Simulation summary

Crystal	System	Functional	Remark	Result
Si-N bond scission by aqueous H₃PO₄ in SiF₃-NHSi(OH)₃ (a model cluster for Si3N4)	3 additional explicit water molecules, 1 M etchant, associative mechanism	PBE0-D3(BJ)/SMD//B3LYP-D4	this method missed its lab check; another path, with a much lower barrier, may be taken instead; ωB97M-V's Si-N barriers are far below those from measured etch rates	effective activation Gibbs energy at 25 °C (maximum rise above the lowest preceding minimum, reactants included) 30.3 kJ mol⁻¹; log10 of the Eyring rate constant per bond (s⁻¹) at 25 °C and 1 M etchant 7.5
wet-etch acid hydrolysis of the Si-C bond of SiF₃-C₂H₅ by H₃O⁺ in water (cluster model of a low-κ film as made or after plasma)	3 additional explicit water molecules, 1 M etchant, associative mechanism	DLPNO-CCSD(T)/CBS//B3LYP-D4 plus ωB97M-V/SMD solvation	this method missed its lab check; probably too high, as the hydronium must stay beside the bond	effective activation Gibbs energy at 25 °C (maximum rise above the lowest preceding minimum, reactants included) 195.4 kJ mol⁻¹; log10 of the Eyring rate constant per bond (s⁻¹) at 25 °C and 1 M etchant -21.4
the aqueous oxidation of the Si-Si bond of SiH3-SiH3 (a cluster model of silicon) by HO2⁻	6 further explicit waters, etchant at 1 mol/L, multistep oxidation	LC-ωPBE-D3(BJ)/SMD//B3LYP-D4	this method missed its lab check	effective activation Gibbs energy at 25 °C (maximum rise above the lowest preceding minimum, reactants included) 92.8 kJ mol⁻¹; log10 of the Eyring rate constant per bond (s⁻¹) at 25 °C and 1 M etchant -3.5
OH⁻ attack on the Si-O bond of Si(OH)₃-OH in water	no further explicit solvent waters, etchant at 1 M, associative pathway	r²SCAN-D4/SMD//B3LYP-D4	this method missed its lab check; with so few waters the barrier may be far off	effective activation Gibbs energy at 25 °C (maximum rise above the lowest preceding minimum, reactants included) 57.7 kJ mol⁻¹; log10 of the Eyring rate constant per bond (s⁻¹) at 25 °C and 1 M etchant 2.7
wet-etch step in which OH⁻(aq) breaks the Si-Si bond of SiF₃-Si(SiH₃)(GeH₃)₂ (cluster model of SiGe)	3 additional explicit water molecules, 1 M etchant, associative mechanism	ωB97M-V/C-PCM//B3LYP-D4	this method missed its lab check	effective activation Gibbs energy at 25 °C (maximum rise above the lowest preceding minimum, reactants included) 46.0 kJ mol⁻¹; log10 of the Eyring rate constant per bond (s⁻¹) at 25 °C and 1 M etchant 4.7
oxidation of SiH₂(SiH₃)-H at its Si-H bond by H₂O₂ with F⁻ ions in aqueous solution (cluster model of Si)	3 additional explicit water molecules, 1 M preassociated etchant, stepwise oxidation	ωB97M-V/C-PCM//B3LYP-D4	this method missed its lab check	effective activation Gibbs energy at 25 °C (maximum rise above the lowest preceding minimum, reactants included) 126.0 kJ mol⁻¹; log10 of the reaction rate per bond in 1/s from the Eyring equation at 25 °C with the preassociated etchant complex at 1 M -9.3
the aqueous cleavage of the Si-O bond of SiH2(GeH3)-OH (a cluster model of SiGe) by acid hydrolysis with H3O⁺	3 further explicit waters, etchant at 1 mol/L, associative path	PBE0-D3(BJ)/SMD//B3LYP-D4	this method missed its lab check; probably too high, as the hydronium must stay beside the bond	effective activation Gibbs energy at 25 °C (maximum rise above the lowest preceding minimum, reactants included) 49.0 kJ mol⁻¹; log10 of the Eyring rate constant per bond (s⁻¹) at 25 °C and 1 M etchant 4.2
the aqueous cleavage of the Si-O bond of SiH2(GeH3)-OH (a cluster model of SiGe) by water (helped by H3PO4)	3 further explicit waters, etchant at 1 mol/L, associative path	ωB97M-V/SMD//B3LYP-D4	this method missed its lab check	effective activation Gibbs energy at 25 °C (maximum rise above the lowest preceding minimum, reactants included) 59.1 kJ mol⁻¹; log10 of the Eyring rate constant per bond (s⁻¹) at 25 °C and 1 M etchant 2.4; common logarithm of the per-bond second-order rate constant k2 in L mol⁻¹ s⁻¹ (Eyring theory, 25 °C, infinite dilution) 2.4
Si-N bond scission by aqueous H₃PO₄ in SiF₃-NHSi(NH₂)₃ (a model cluster for Si3N4)	3 additional explicit waters, etchant concentration 1 mol/L, associative mechanism, alternative to the lowest-energy path located	PBE0-D3(BJ)/SMD//B3LYP-D4	this method missed its lab check; ωB97M-V's Si-N barriers are far below those from measured etch rates	effective activation Gibbs energy at 25 °C (maximum rise above the lowest preceding minimum, reactants included) 44.6 kJ mol⁻¹
acid hydrolysis of the Si–N bond in the silicon nitride cluster model Si(NH₂)₂(OH)-NHSiH₃ by H₃O⁺ in aqueous solution	2 additional explicit water molecules, 1 M etchant, associative mechanism	LC-ωPBE-D3(BJ)/SMD//B3LYP-D4	this method missed its lab check; probably overstates the barrier, as another protonated group would leave first; ωB97M-V's Si-N barriers are far below those from measured etch rates	effective activation Gibbs energy at 25 °C (maximum rise above the lowest preceding minimum, reactants included) 54.2 kJ mol⁻¹; log10 of the Eyring rate constant per bond (s⁻¹) at 25 °C and 1 M etchant 3.3
the aqueous oxidation of the Ge-Ge bond of GeH2(GeH3)-GeH3 (a cluster model of germanium) by Br2	3 further explicit waters, etchant at 1 mol/L, one-step oxidation	LC-ωPBE-D3(BJ)/SMD//B3LYP-D4	this method missed its lab check; ωB97M-V's barriers for Ge and SiGe are far above those from measured etch rates	effective activation Gibbs energy at 25 °C (maximum rise above the lowest preceding minimum, reactants included) 118.2 kJ mol⁻¹; log10 of the Eyring rate constant per bond (s⁻¹) at 25 °C and 1 M etchant -7.9
cleavage of the Al–N bond by aqueous HF₂⁻ in the AlCl₂(H₂O)-NHAl(OH)₂(H₂O) cluster model of AlN	microsolvated by 3 extra waters, 1 mol/L etchant, metal binds the entering ligand first	r²SCAN-D4/SMD//B3LYP-D4	this method missed its lab check; the metal has fewer neighbors than in many solids, so may react far more easily than its film; the metal may hold too few waters; ωB97M-V's barriers on metals are below measured ones; forms with a further bridge, which can be much lower, were left out	effective activation Gibbs energy at 25 °C (maximum rise above the lowest preceding minimum, reactants included) 48.6 kJ mol⁻¹; log10 of the Eyring rate constant per bond (s⁻¹) at 25 °C and 1 M etchant 4.3
the aqueous cleavage of the Si-Si bond of Si(SiH3)F2-SiH3 (a cluster model of silicon) by HF2⁻	1 further explicit water, etchant at 1 mol/L, an alternative to the lowest path found, associative path	PBE0-D3(BJ)/SMD//B3LYP-D4	this method missed its lab check; rough, as a constrained structure stands in for a saddle; with so few waters the barrier may be far off	effective activation Gibbs energy at 25 °C (maximum rise above the lowest preceding minimum, reactants included) 62.0 kJ mol⁻¹
aqueous-phase B–O bond scission by H2O in the B(OH)₂–OSi(OH)₃ cluster model of borosilicate glass	microsolvated by 4 additional waters, in pure water, associative channel, not the lowest located	ωB97M-V/C-PCM//B3LYP-D4	this method missed its lab check	effective activation Gibbs energy at 25 °C (maximum rise above the lowest preceding minimum, reactants included) 62.1 kJ mol⁻¹
aqueous cleavage of the Si-Si bond of SiH-Si at a corner of a ten-atom cage cut from silicon and capped with H, as on a (111) face (a cluster model of silicon) by water (helped by H3PO4)	3 further explicit waters, etchant at 1 mol/L, a second alternative to the lowest path found, direct path with no adduct	r²SCAN-D4/SMD//B3LYP-D4	this method missed its lab check	effective activation Gibbs energy at 25 °C (maximum rise above the lowest preceding minimum, reactants included) 158.9 kJ mol⁻¹
Si–O bond cleavage by aqueous H₂PO₄⁻ in the low-k organosilicate cluster model Si(CH₃)₂(OH)-OSiH₃	extra explicit waters: 3, etchant: 1 M, mechanism: direct (no adduct), path: alternative to the lowest found	LC-ωPBE-D3(BJ)/SMD//B3LYP-D4	this method missed its lab check	effective activation Gibbs energy at 25 °C (maximum rise above the lowest preceding minimum, reactants included) 100.8 kJ mol⁻¹
the aqueous cleavage of the Al-N bond of Al(OH)2(H2O)-NH2 (a cluster model of AlN) by OH⁻	3 further explicit waters, etchant at 1 mol/L, hydrolysis	r²SCAN-D4/SMD//B3LYP-D4	this method missed its lab check; the metal has fewer neighbors than in many solids, so may react far more easily than its film; the metal may hold too few waters; ωB97M-V's barriers on metals are below measured ones	effective activation Gibbs energy at 25 °C (maximum rise above the lowest preceding minimum, reactants included) 7.4 kJ mol⁻¹; log10 of the Eyring rate constant per bond (s⁻¹) at 25 °C and 1 M etchant 11.5
H₂O₂-mediated oxidation of the Ge–Ge bond of Ge(GeH₃)(SiH₃)(OH)-GeH₃ (a molecular model of SiGe) in water	3 additional explicit water molecules, 1 M etchant, single-step oxidation	PBE0-D3(BJ)/SMD//B3LYP-D4	this method missed its lab check; another saddle is lower in this method; a lower path may exist; ωB97M-V's barriers for Ge and SiGe are far above those from measured etch rates	effective activation Gibbs energy at 25 °C (maximum rise above the lowest preceding minimum, reactants included) 141.4 kJ mol⁻¹; log10 of the Eyring rate constant per bond (s⁻¹) at 25 °C and 1 M etchant -12.0
aqueous W-O scission with H₃PO₄ as the etching species (WO₂(OH)-OWO₂OH cluster for WO₃)	microsolvated by 6 extra waters, 1 mol/L etchant, metal binds the entering ligand first	LC-ωPBE-D3(BJ)/SMD//B3LYP-D4	this method missed its lab check; the vibrations don't confirm a saddle; the metal has fewer neighbors than in many solids, so may react far more easily than its film; the metal may hold too few waters; ωB97M-V's barriers on metals are below measured ones; forms with a further bridge, which can be much lower, were left out	effective activation Gibbs energy at 25 °C (maximum rise above the lowest preceding minimum, reactants included) 38.7 kJ mol⁻¹; log10 of the Eyring rate constant per bond (s⁻¹) at 25 °C and 1 M etchant 6.0
the aqueous cleavage of the Si-Ge bond of Si(OH)3-GeH3 (a cluster model of SiGe) by acid hydrolysis with H3O⁺	3 further explicit waters, etchant at 1 mol/L, associative path	PBE0-D3(BJ)/SMD//B3LYP-D4	this method missed its lab check; probably too high, as the hydronium must stay beside the bond; ωB97M-V's barriers for Ge and SiGe are far above those from measured etch rates	effective activation Gibbs energy at 25 °C (maximum rise above the lowest preceding minimum, reactants included) 123.5 kJ mol⁻¹; log10 of the Eyring rate constant per bond (s⁻¹) at 25 °C and 1 M etchant -8.8
the aqueous cleavage of the Si-H bond of SiF3-H by HF2⁻ with NH4⁺	3 further explicit waters, etchant at 1 mol/L, its parts already together, an alternative to the lowest path found, associative path	r²SCAN-D4/SMD//B3LYP-D4	this method missed its lab check; rough, as a constrained structure stands in for a saddle	effective activation Gibbs energy at 25 °C (maximum rise above the lowest preceding minimum, reactants included) 32.7 kJ mol⁻¹
acid hydrolysis of the Si–O bond in the SiO₂ cluster model Si(OSiH₃)₂F-OSiH₃ by aqueous H₃O⁺	3 additional explicit water molecules, 1 M etchant, associative mechanism	LC-ωPBE-D3(BJ)/SMD//B3LYP-D4	this method missed its lab check; probably too high, as the hydronium must stay beside the bond	effective activation Gibbs energy at 25 °C (maximum rise above the lowest preceding minimum, reactants included) 86.9 kJ mol⁻¹; log10 of the Eyring rate constant per bond (s⁻¹) at 25 °C and 1 M etchant -2.4
aqueous oxidation of the Si-B bond of Si(OH)3-BH3⁻ (a cluster model of boron-doped silicon) by H2O2	3 extra explicit H2O, [etchant] = 1 M, multistep oxidation, not the lowest path found	r²SCAN-D4/SMD//B3LYP-D4	this method missed its lab check	effective activation Gibbs energy at 25 °C (maximum rise above the lowest preceding minimum, reactants included) 99.6 kJ mol⁻¹
Si–Si bond oxidation in SiH(SiH₃)₂-SiH₃ (Si cluster model) by aqueous HO₂⁻	4 additional explicit water molecules, 1 M etchant, stepwise oxidation	PBE0-D3(BJ)/SMD//B3LYP-D4	this method missed its lab check	effective activation Gibbs energy at 25 °C (maximum rise above the lowest preceding minimum, reactants included) 46.0 kJ mol⁻¹; log10 of the Eyring rate constant per bond (s⁻¹) at 25 °C and 1 M etchant 4.7
cleavage of the Si–O bond by aqueous HF₂⁻ in the Si(OH)₂F-OSi(OH)₃ cluster model of SiO₂	6 additional explicit water molecules, 1 M etchant, associative mechanism	PBE0-D3(BJ)/SMD//B3LYP-D4	this method missed its lab check	effective activation Gibbs energy at 25 °C (maximum rise above the lowest preceding minimum, reactants included) 50.4 kJ mol⁻¹; log10 of the Eyring rate constant per bond (s⁻¹) at 25 °C and 1 M etchant 4.0
aqueous-phase reaction of OH⁻ with Ge(GeH₃)(OH)₂-GeH₃ (Ge cluster model) that breaks the Ge-Ge bond	no further explicit solvent waters, etchant at 1 M, associative pathway	r²SCAN-D4/SMD//B3LYP-D4	this method missed its lab check; with so few waters the barrier may be far off; ωB97M-V's barriers for Ge and SiGe are far above those from measured etch rates	effective activation Gibbs energy at 25 °C (maximum rise above the lowest preceding minimum, reactants included) 42.8 kJ mol⁻¹; log10 of the Eyring rate constant per bond (s⁻¹) at 25 °C and 1 M etchant 5.3
aqueous cleavage of the Si-O bond of Si(OH)3-OAs(OH)2 (a cluster model of arsenic-doped oxide) by HF with H3PO4	associative route in 1 M pre-associated etchant with 3 extra explicit solvent waters	LC-ωPBE-D3(BJ)/SMD//B3LYP-D4	this method missed its lab check	effective activation Gibbs energy at 25 °C (maximum rise above the lowest preceding minimum, reactants included) 51.0 kJ mol⁻¹; log10 of the reaction rate per bond in 1/s from the Eyring equation at 25 °C with the preassociated etchant complex at 1 M 3.9
Zr-N cleavage by F⁻(aq) in ZrF₃-NH₂ (oxidized Zr nitride surface, cluster model)	microsolvated by 3 extra waters, 1 mol/L etchant, metal binds the entering ligand first	ωB97M-V/SMD//B3LYP-D4	this method missed its lab check; the metal has fewer neighbors than in many solids, so may react far more easily than its film; the metal may hold too few waters; ωB97M-V's barriers on metals are below measured ones	effective activation Gibbs energy at 25 °C (maximum rise above the lowest preceding minimum, reactants included) 47.6 kJ mol⁻¹; log10 of the Eyring rate constant per bond (s⁻¹) at 25 °C and 1 M etchant 4.4
In(NH₂)₂(NH₃)–NHIn(NH₂)₂(NH₃) + H2O (aqueous In–N cleavage, InN cluster model)	hydrolysis pathway, in pure water, 3 extra water molecules treated explicitly	ωB97M-V/SMD//B3LYP-D4	this method missed its lab check; the metal has fewer neighbors than in many solids, so may react far more easily than its film; the metal may hold too few waters; ωB97M-V's barriers on metals are below measured ones; forms with a further bridge, which can be much lower, were left out	effective activation Gibbs energy at 25 °C (maximum rise above the lowest preceding minimum, reactants included) 42.7 kJ mol⁻¹; lg(k/s⁻¹) per bond from Eyring theory in pure H2O at 25 °C 5.3
the aqueous cleavage of the Ge-O bond of Ge(OH)3-OGe(OH)3 (a cluster model of GeO2) by F⁻	4 further explicit waters, etchant at 1 mol/L, an alternative to the lowest path found, associative path	r²SCAN-D4/SMD//B3LYP-D4	this method missed its lab check	effective activation Gibbs energy at 25 °C (maximum rise above the lowest preceding minimum, reactants included) 59.1 kJ mol⁻¹
cleavage of the Ta–O bond by aqueous HF₂⁻ in the TaO(OH)₂-OTaO(OH)₂ cluster model of Ta₂O₅	alternative path (not the lowest found) with the incoming ligand adding to the metal first, 3 extra explicit waters, 1 M etchant	ωB97M-V/SMD//B3LYP-D4	this method missed its lab check; the metal has fewer neighbors than in many solids, so may react far more easily than its film; the metal may hold too few waters; ωB97M-V's barriers on metals are below measured ones; forms with a further bridge, which can be much lower, were left out	effective activation Gibbs energy at 25 °C (maximum rise above the lowest preceding minimum, reactants included) 68.8 kJ mol⁻¹
Ge–Si bond scission in aqueous Ge(SiH₃)₂(OH)-SiH₃, a molecular model of SiGe, by H2O with the aid of NH₃	extra explicit waters: 3, etchant: 1 M, mechanism: direct (no adduct), path: alternative to the lowest found	ωB97M-V/SMD//B3LYP-D4	this method missed its lab check; rough, as a constrained structure stands in for a saddle; ωB97M-V's barriers for Ge and SiGe are far above those from measured etch rates	effective activation Gibbs energy at 25 °C (maximum rise above the lowest preceding minimum, reactants included) 126.1 kJ mol⁻¹